{"compound": "NaInSe2", "space_group": "R-3m", "system": "(10-14) surface", "method": "DFT (r2SCAN)", "surface energy [J/m2]": 0.27}
{"compound": "TlHfSe2", "space_group": "R-3m", "method": "r2SCAN+rVV10", "energy of formation [eV/atom]": -1.12}
{"compound": "MgGeAs2", "space_group": "I-42d", "system": "compare: mixture", "method": "DFT (PBEsol)", "volume in PBEsol [Å³ per atom]": 24.60, "formation energy in PBEsol [eV per atom]": -0.233}
{"compound": "La2ZnO4", "space_group": "Pnma", "method": "r2SCANh", "remark": "without LO-TO splitting", "top optical phonon [cm-1]": 672}
{"compound": "Cs2Fe2ZrMo6O24", "space_group": "P-1", "method": "r2SCAN+U", "remark": "without LO-TO splitting", "top optical phonon [cm-1]": 982}
{"compound": "Li4Ni(AsO4)2", "space_group": "P21/c", "method": "Boltzmann equation in r2SCAN+U", "share of the lattice thermal conductivity that is tunnelling between modes at 300 K by the Boltzmann equation in r2SCAN+U [%]": 24.00, "mean width of the phonons, as a share of their frequency, in r2SCAN+U at 300 K [%]": 2.5}
{"compound": "Cd5OS4", "space_group": "I-4m2", "method": "evGW0 from r2SCAN", "least direct gap by evGW0 [eV]": 2.07}
{"compound": "Ga2GeO5", "space_group": "Pnnm", "system": "(110) surface", "method": "r2SCAN+rVV10", "surface energy [J/m2]": 0.81}
{"compound": "In2AlN3", "space_group": "Cmc21", "method": "Boltzmann equation in the hybrid HSE06", "share of the lattice thermal conductivity that is tunnelling between modes at 300 K by the Boltzmann equation in HSE06 [%]": 0.16, "ratio of the best direction's lattice thermal conductivity to the worst's at 300 K by the Boltzmann equation in HSE06": 1.18, "lattice thermal conductivity in its worst direction at 300 K by the Boltzmann equation in HSE06 [W/(m K)]": 47.77, "mean width of the phonons, as a share of their frequency, in HSE06 at 300 K [%]": 0.4, "mean lattice thermal conductivity in HSE06 at 300 K [W/(m K)]": 52.81}
{"compound": "BaMgTe2", "space_group": "Pnma", "method": "DFT (r2SCAN)", "electronic permittivity by r2SCAN": 6.18}
{"compound": "NdZrH4", "space_group": "P4/mmm", "method": "DFT (r2SCAN)", "energy of formation [eV/atom]": -0.66}
{"compound": "Pt5B2", "space_group": "C2/m", "method": "DFT (r2SCAN)", "ratio of the second-greatest to the greatest of the three principal plasma energies": 0.94, "share of sunlight that a flat surface absorbs [%]": 34, "transmittance of daylight through a film 10 nm thick [%]": 30, "plasmonic quality −ε1/ε2 at 633 nm": 0.50, "reflectance at 633 nm [%]": 61, "contrast of the reflectance between polarisations at 633 nm [points]": 14}
{"compound": "Sc2OsZn", "space_group": "P4/mmm", "method": "G0W0 from r2SCAN", "lifetime of electrons at 2 eV by G0W0 [fs]": 10.1, "inelastic mean free path of electrons at 2 eV by G0W0 [nm]": 2.9, "inelastic mean free path of electrons at 5 eV by G0W0 [nm]": 0.5, "lifetime of holes at 2 eV by G0W0 [fs]": 6.5, "inelastic mean free path of holes at 2 eV by G0W0 [nm]": 1.8}
{"compound": "Ti3TaAl2C2", "space_group": "P3m1", "method": "DFT (r2SCAN)", "shear modulus [GPa]": 130, "Young's modulus [GPa]": 307}
{"compound": "ScNb2O6", "space_group": "P21/c", "system": "(11-1) surface", "method": "DFT (r2SCAN)", "surface energy [J/m2]": 0.73}
{"compound": "Ca4Fe9O17", "space_group": "P1", "method": "r2SCAN+U", "calculated least direct gap [eV]": 0.56}
{"compound": "FeCo4Ga", "space_group": "P3m1", "method": "DFT (r2SCAN)", "largest atomic moment [μB]": 3.00, "magnetisation [T]": 1.67, "size of the spin polarisation at Fermi level [%]": 58, "lead of parallel spins over the best other order [meV per magnetic atom]": 83}
{"compound": "wolframite-type scandium orthotantalate", "method": "G0W0 from r2SCAN, with spin-orbit coupling where it matters, averaged at 300 K, over all directions", "mean electron mass by G0W0 [mₑ]": 2.28}
{"compound": "kusachiite (bismuth cuprate)", "system": "(001) surface", "method": "DFT (r2SCAN)", "ionization energy [eV]": 4.91}
{"compound": "BaZnBe2O4", "space_group": "P-62c", "system": "(20-23) surface", "method": "DFT (r2SCAN)", "surface energy [J/m2]": 1.02}
{"compound": "LiSiB", "space_group": "P63mc", "method": "DFT (r2SCAN)", "density [g/cm³]": 2.45, "energy above competing phases [meV/atom]": 110, "cohesive energy [eV/atom]": 4.25}
{"compound": "CaNi2F6", "space_group": "P-31m", "method": "r2SCAN+U", "remark": "without scattering by spins", "lattice thermal conductivity along a at 300 K by the Boltzmann equation in r2SCAN+U [W/(m K)]": 8.83, "lattice thermal conductivity along b at 300 K by the Boltzmann equation in r2SCAN+U [W/(m K)]": 8.83, "lattice thermal conductivity along c at 300 K by the Boltzmann equation in r2SCAN+U [W/(m K)]": 5.74, "lattice thermal conductivity in its best direction at 300 K by the Boltzmann equation in r2SCAN+U [W/(m K)]": 8.83, "mean lattice thermal conductivity with one isotope of each element at 300 K by the Boltzmann equation in r2SCAN+U [W/(m K)]": 7.85}
{"compound": "SrCu3O4", "space_group": "Cmmm", "method": "r2SCAN+U", "net moment [μB/atom]": 0.00}
{"compound": "TiSn7O16", "space_group": "Immm", "method": "DFT (r2SCAN)", "energy of formation [eV/atom]": -2.04}